* Hf1 O4 Zr1 [#7], tungsten replacing hafnium neighboring scandium replacing hafnium (WHf–ScHf), an ordered alloy, in its lowest form at each charge: HSE06 (remark: the supercell may bias an open shell's anisotropy; its two charges lie on unlike sites or axes; it may have changed its form; not checked against measurements) (+1/0) charge transition level above the VBM at +2% biaxial strain in the (001) plane 3.376 eV
* an adlayer of CH3O on Rh(100), 1.16 nm² cell: RPBE//rev-vdW-DF2 (remark: a forced packing, past saturation) adlayer energy of formation normalized per adsorbate, 11.2 adsorbates per nm², reference gases CH4, H2O and H2 2.52 eV
* 2H-MoTe2, interstitial nitrogen (N_i), with the pure elements as reservoirs: HSE06 (remark: a lower state may be missing; not checked against measurements) energy of defect formation with the Fermi level at the gap centre 2.40 eV, equilibrium charge state for a mid-gap Fermi level 0.00 e, formation energy E_f of the defect with charge +1 for a Fermi level at the top of the valence band 2.03 eV, formation energy E_f of the defect with charge 0 for a Fermi level at the top of the valence band 2.40 eV
* baddeleyite-type HfO2, tantalum replacing hafnium neighboring sulfur replacing oxygen (TaHf–SO), charge -1, spin 1, on the O site with 3 Hf at a mean 2.08 Å, about C1 symmetry, nucleus: Hf with 6 O at 2.04 to 2.34 Å and 1 S at 2.37 Å, 4.41 Å from the atom with the most spin: DD-PBE0 on HSE06 geometries integrated spin magnetization in the atom's Voronoi volume 0.025 electrons
* a-InGaO (In:Ga = 1:1), O atom (bonded to 1 In and 2 Ga at 1.85 to 2.09 Å), defect-free, quenched sample 7: HSE06 on r²SCAN geometries (remark: such values missed their lab check; a learned potential made the glass) ¹⁷O NMR quadrupolar coupling parameter C_Q 5.92 MHz
* the aqueous cleavage of the Ge-O bond of Ge(GeH3)(OH)2-OGeH3 (a cluster model of germanium's native oxide) by HF with H3O⁺, 3 further explicit waters, etchant at 1 mol/L, its parts already together, associative path: ωB97M-V/C-PCM//B3LYP-D4 (remark: this method missed its lab check; the change with temperature is unreliable) base-10 logarithm of the per-bond Eyring rate in s⁻¹ at 80 °C and a pre-associated etchant concentration of 1 mol L⁻¹ 8.1
* reaction Mo((CH3)3CN)2(N(CH3)2)2* → Mo((CH3)3CN)(N(CH3)2)2* + (CH3)3CN* on Si-terminated tetragonal MoSi2(112) precovered with 4.8 H per nm², 1.65 nm² cell: harmonic transition-state theory on RPBE//rev-vdW-DF2 (remark: may be too fast, as any rise to the separated fragments isn't counted) log10(reaction probability per collision from the gas) at 300 °C, site blocking by the layer ignored -32.7
* initially clean bixbyite Y2O3(111) with 3.1 O atoms per nm² each replaced by 2 Br, 1.94 nm² cell: HSE06//r²SCAN+rVV10 (remark: a rebuilt layer, which a real surface needn't reach) change in the vacuum level from the unmodified surface, with potentials aligned deep in the slab 1.63 eV
* amorphous Ti54Si36O10, melt-quenched: r²SCAN on PBEsol geometries (remark: a learned potential made the glass) N(EF) 0.63 states/(eV atom)
* Sc(OH)F(H2O)-NHSc(OH)2(H2O)(aq), before any attack on the bond shown by the dash: ωB97M-V/SMD//B3LYP-D4 Sc-N Wiberg bond order (bond to the leaving group) 0.47, intrinsic atomic orbital (IAO) charge on the Sc center 1.50 e, charge of the departing N atom in the intrinsic atomic orbital basis -1.04 e, HOMO eigenvalue -10.675 eV, lowest unoccupied MO energy (orbital may be spatially diffuse) 0.479 eV
* ZnInGaO4 [R3m], Ce on Ga's site, ordered model, charge +1, no free-carrier scattering, 1e20 defects/cm³: HSE06 (partly with r²SCAN force constants) + T-matrix and Boltzmann transport (remark: the same calculation in r2SCAN missed its lab check on dopants that give free carriers; the defect's scattering is probably a little low; the real, disordered material conducts heat much less well) average defect scattering rate of 0.5 THz phonons from the force-constant difference alone 0.010 ns⁻¹, average defect scattering rate of 1 THz phonons from the force-constant difference alone 0.16 ns⁻¹, average defect scattering rate of 1.5 THz phonons from the force-constant difference alone 0.95 ns⁻¹, average defect scattering rate of 2 THz phonons from the force-constant difference alone 6.4 ns⁻¹, average defect scattering rate of 3 THz phonons from the force-constant difference alone 56 ns⁻¹, average defect scattering rate of 4 THz phonons from the force-constant difference alone 49 ns⁻¹
* rock-salt MgO, boron replacing magnesium (BMg), net spin 1 μB at charge 0 and 0 μB at charge -1: HSE06 (remark: from an extrapolated curve; such values missed their lab check) Franck–Condon relaxation energy in charge state -1 after a vertical transition from charge state 0 1.64 eV
* zinc-blende GaAs [#216], interstitial cobalt (Co_i), charge +1, 2 unpaired electrons, no free-carrier scattering, 1e20 defects/cm³: r²SCAN + T-matrix and Boltzmann transport (remark: this method missed its lab check on dopants that give free carriers; the defect's scattering is probably a little low; leaves out scattering by the defect's spin or reorientation) κL (300 K, boundary MFP 20 nm) 6.06 W/m·K, κL (300 K, boundary MFP 100 nm) 12.6 W/m·K, κL (300 K, boundary MFP 1000 nm) 22.4 W/m·K
* pristine Cu2O(111), ordered monolayer of the carboxylic acid C8H8O2 (R-COOH → RCOO* + H*, R = benzyl, H* on a surface anion), 4.84 molecules per nm², 3 per cell: rev-vdW-DF2 (remark: this kind of calculation missed its lab check; a non-stoichiometric surface may be more stable; not every molecule is bonded to the surface; protons moved, so the layer isn't quite the equation's product; includes a rearrangement of the surface) ML thickness (top atom of uncoated substrate to top atom of film, leaving out H) 7.1 angstrom
* hexagonal Hf [#194], mode I cleavage on (0001), cut between atomic planes 2.52 Å apart: PBEsol on rescaled r²SCAN geometries (remark: not checked against measurements; may be of another magnetic state) relaxed work of separation W_sep in the 1×1 surface cell (both surfaces combined) 3.81 J/m^2, ideal work of separation W_sep to create two unrelaxed surfaces 4.05 J/m^2, maximum traction under rigid separation (estimated at the r2SCAN peak-traction opening) 20.5 GPa
* gas-phase dissociative ionization e⁻ + MnCp(C2H4)(CO)2 → MnCp(CO)2⁺ + C2H4 + 2 e⁻: PBE0-D3(BJ)//ωB97X-D3(BJ) (remark: not checked against measurements; the double hybrid and the other functionals disagree; a ground state's spin is unsure) thermochemical threshold at 0 K 7.90 eV
* In-Ga-Zn oxide (amorphous, 2:1:2 metal atomic ratio), O atom (bonded to 2 Ga and 2 Zn; 2.88 Å from the defect) at an O vacancy holding one H (charge +1; as H on metal; the missing O was bonded to 1 In, 1 Ga and 1 Zn; nearest metals Ga at 1.9 Å, Zn at 2.2 Å, Zn at 2.7 Å, In at 3.0 Å and Ga at 3.7 Å): r2SCAN (remark: not checked against measurements; a learned potential made the glass; without the cell's charged background, about 0.2 eV higher per unit of positive charge; with the core hole its sign may differ) initial-state oxygen 1s core-electron binding energy minus its mean value in the film without defects 0.28 eV, initial-state O 1s core-level shift (CLS) from the same atom's binding energy in the pristine structure 0.13 eV
* 4H-SiC [#186], carbon interstitial neighboring phosphorus replacing carbon (C_i–P_C), on the hexagonal site of C, net spin 1 μB at charge 0 and 0 μB at charge -1: HSE06 (remark: such barriers missed their lab check, and real ones can be far lower) classical thermal barrier for electron capture from the 1D configuration-coordinate model, starting charge state 0 0.19 eV, activation barrier for capture of an electron at charge 0, Marcus model 0.12 eV, Marcus activation energy for hole capture by the defect in charge state -1 2.30 eV
* hexagonal C1 Mo1 [#187], F at a vacancy trap on the Mo sublattice, F next to 5 Mo and 4 C, host C displaced off the lattice sites, including the vacancy's formation, F taken from HF with release of H2, removed Mo referred to the pure element: RPBE on rescaled r²SCAN geometries (remark: not checked against measurements) E_sol (no ZPE) 7.19 eV, solution energy including r2SCAN zero-point energy 7.15 eV
* reaction H2O2* → 2 OH* on Mo(110) precovered with 1.1 PhMe per nm², 1.75 nm² cell: harmonic transition-state theory on r²SCAN+rVV10//rev-vdW-DF2 (remark: the same calculation in rev-vdW-DF2 missed its lab check on clean surfaces' barriers; a lower path, on which other bonds change too, may exist; no saddle, as the path falls straight to the products; may be too fast, as any rise to the separated fragments isn't counted; a reactant or product has no intact minimum) log10 of the backward rate constant in site⁻¹ s⁻¹ at 300 °C and unit coverages -34.5
* In-Ga-Zn oxide (amorphous, 2:3:1 metal atomic ratio), In atom (with a share of the trapped electrons; neighbours O at 2.16, 2.16, 2.26 and 2.54 Å; nearest metal Ga at 2.67 Å; 1.78 Å from the defect) at an O vacancy holding one H (charge -1; as H on metal; the missing O was bonded to 1 In and 2 Ga; nearest metals In at 1.8 Å, Ga at 1.8 Å, Ga at 2.4 Å, Zn at 2.8 Å and In at 2.9 Å): HSE06 ΔSCF on r²SCAN geometries (remark: not checked against measurements; a learned potential made the glass; metals trap two of the electrons, and in HSE06 such forms are almost never as stable as charge +1; without the cell's charged background, about 0.2 eV higher per unit of positive charge) ΔBE(In 3d) relative to the In mean in the defect-free film 0.07 eV
* PdAl [P213], interstitial O next to a vacancy of Al: r2SCAN (remark: only metastable, as the same atoms are lower as a pair) defect relaxation volume (216-site supercell) 1.9 Å³, nearest defect atom–Al distance 1.82 angstrom, offset of the O atom from the centre of the vacant lattice site 1.52 angstrom, Bader charge of the O defect atom -1.48 e
* short-circuited Pt(111)/wurtzite Al0.67Sc0.33N(0001)/Pt(111) capacitor, 8 cation planes thick, ordered alloy with zigzag chains of the rarer cation, fcc Pt strained to fit the film, abrupt single-domain model, with Mo in place of the metal of the electrode's first plane at its top interface, polarized toward the top interface, planes counted from the interface that the polarization points away from: r²SCAN+rVV10 (remark: not checked against measurements; an electrode reconstructed) average cation Bader charge in cation layer 7 2.23 e, average cation Bader charge in cation layer 8 2.01 e
* Al3Ti film grown by thermal ALD from sequential TiCl4 and Al(CH3)3 exposures, in that order, on Al-terminated Al3Ti(110), doses: 10 Pa for 2 s then 100 Pa for 10 s, with 5 s purges: a mean-field microkinetic model on rev-vdW-DF2 (worse than guessing on published processes) (remark: this model missed its lab check; saturation is unsure, as dense layers rebuild the surface; the cycles deposit an excess of the co-reactant's metal, with solid C favoured; the co-reactant alone keeps depositing its own metal; not yet steady) net number of Al atoms deposited per unit area per cycle at 400 °C 1.7 atoms/nm²